First-principles data

amorphous Ga-Zn oxide (Ga:Zn = 5:1), O atom (bonded to 2 Ga and 1 Zn; 3.14 Å from the defect) at an O vacancy (charge 0; the missing O was bonded to 3 Ga; nearest metals Ga at 1.6 Å, Ga at 1.6 Å, Ga at 2.9 Å, Zn at 3.7 Å and Ga at 3.7 Å) by r²SCAN (remark: not checked against measurements; a learned potential made the glass; with the core hole its sign may differ) => initial-state O 1s binding energy relative to the average for oxygen in the defect-free film -0.20 eV, O 1s BE shift (initial state only, same atom, defective minus pristine) -0.50 eV
amorphous gallium-zinc oxide (1:2 Ga:Zn), O atom (bonded to 1 Ga and 2 Zn; to 1 Ga and 3 Zn without the defect; 2.89 Å from the defect) at an O vacancy (charge 0; the missing O was bonded to 1 Ga and 3 Zn; nearest metals Zn at 1.4 Å, Zn at 1.8 Å, Zn at 1.8 Å, Ga at 3.2 Å and Zn at 3.2 Å) by r²SCAN (remark: not checked against measurements; a learned potential made the glass; includes a lasting rearrangement of the glass; with the core hole its sign may differ) => initial-state O 1s binding energy relative to the average for oxygen in the defect-free film -0.52 eV, O 1s BE shift (initial state only, same atom, defective minus pristine) 0.14 eV
amorphous In-Ga oxide (In:Ga = 1:5), O atom (bonded to 3 Ga; 3.85 Å from the defect) at interstitial H (charge -1; as a hydroxyl; nearest metals Ga at 2.3 Å, Ga at 2.6 Å, In at 2.7 Å, Ga at 2.8 Å and Ga at 3.1 Å) by r²SCAN (remark: not checked against measurements; a learned potential made the glass; metals trap two of the electrons, and in HSE06 such forms are almost never as stable as charge +1; without the cell's charged background, about 0.2 eV higher per unit of positive charge; with the core hole its sign may differ) => initial-state O 1s binding energy relative to the average for oxygen in the defect-free film 0.34 eV, O 1s BE shift (initial state only, same atom, defective minus pristine) 0.14 eV
amorphous gallium-zinc oxide (1:1 Ga:Zn), O atom (bonded to 1 Ga and 2 Zn; 3.39 Å from the defect) at interstitial H (charge +1; as a hydroxyl; nearest metals Ga at 2.4 Å, Zn at 2.6 Å, Ga at 3.2 Å, Zn at 3.4 Å and Zn at 3.6 Å) by r²SCAN (remark: not checked against measurements; a learned potential made the glass; includes a lasting rearrangement of the glass; without the cell's charged background, about 0.2 eV higher per unit of positive charge; with the core hole its sign may differ) => initial-state O 1s binding energy relative to the average for oxygen in the defect-free film -0.76 eV, O 1s BE shift (initial state only, same atom, defective minus pristine) -0.02 eV